Calculated properties

LiCaMg2 (space group #123), biaxially strained by +3.6% in the (001) plane; DFT-PBE; volume 27 Å3/atom
Ga3Li (space group Pm-3m); DFT-PBE; volume 17 Å3/atom
HfNb4N5 (space group #139), ε_[001] = +0.75%, uniaxial; DFT-PBE; volume 11 Å3/atom
CaZrAs2Si2 (space group #44); DFT-PBE; volume 21 Å3/atom
cubic perovskite KBiO3 (space group Pm-3m); PET-OMAD-S (machine-learned potential); volume 15 Å3/atom
ZrNbN2 (space group #164); PET-MAD-S 1.6 (machine-learned potential); volume 11 Å3/atom
TiTaCo6 (space group P4/mmm), +1.2% uniaxial strain along [100]; RPBE; volume 12 Å3/atom
CdSn2O3 (space group #12), ε_[010] = +1.2%, uniaxial; PET-OMAD-S (machine-learned potential); volume 18 Å3/atom